Calculated properties

Task: estimate the r²SCAN result for Bi on Si's site next to interstitial H in diamond cubic Si in Fd-3m (charge 0, C3v symmetry, local vibrational mode: the 2nd highest of 2, a bend or wag of H across its bond to Si, 2-fold degenerate).
Answer: fraction of the mode's kinetic energy localized on the defect's H atom 0.98

Task: estimate the r²SCAN result for the Si_C–O_i complex in 4H-SiC (4H polytype, charge +2, C1 symmetry, local vibrational mode: the 4th highest of 5, mostly of atoms other than the defect's O and Si, in a phonon gap).
Answer: mode KE fraction on one C (2.04 Å from defect Si) 0.54, fraction of the mode's kinetic energy on a nearby C atom 0.05, mode KE fraction on one C (2.32 Å from defect Si) 0.04, fraction of the mode's kinetic energy localized on the defect's Si atom 0.04 and fractional contribution to the mode kinetic energy from one Si neighbor 2.10 Å from the defect's Si 0.03